Simulation summary

AgI(110) (F-43m) on a NaH(100) (Fm-3m) substrate was studied in r2SCAN+rVV10 with HSE06 band edges, where its valence-band edge of AgI above that of NaH equals 0.854 eV and its conduction-band edge of AgI above that of NaH equals -1.77 eV.

Within r2SCAN+rVV10 with HSE06 band edges, MgF2(100) (P42/mnm) on a BeO2H2(001) (P212121) substrate is found to have a valence-band edge of MgF2 above that of BeO2H2 of -2.26 eV and a conduction-band edge of MgF2 above that of BeO2H2 of -0.227 eV.